First-principles data

Within RPBE, the (130) surface of Ta4GaC2 in Cmcm is found to have a DFT-RPBE adsorption energy E_ads of H of -1.01 eV, a DFT-RPBE adsorption energy E_ads of Cl of -1.99 eV and a RPBE adsorption energy of H relative to that of Cl of 0.98 eV.

The (310) surface of Zr3Al2 in P42/mnm was studied in RPBE, where its DFT-RPBE adsorption energy E_ads of H equals -1.04 eV, its ΔE_ads(OH) at the RPBE level equals -2.42 eV and its DFT-RPBE adsorption energy of atomic hydrogen minus that of OH equals 1.38 eV.

a (001)-oriented orthorhombic InAu3Mg2Ac3 surface in Amm2, no. 38 was studied in RPBE, where its DFT-RPBE adsorption energy E_ads of H equals -0.19 eV, its ΔE_ads(CO) at the RPBE level equals -0.97 eV and its DFT-RPBE adsorption energy of atomic hydrogen minus that of CO equals 0.78 eV.

Within RPBE, a (100)-oriented cubic Nd7Se8 surface in Fm-3m, no. 225 is found to have a DFT-RPBE adsorption energy E_ads of H of 0.24 eV.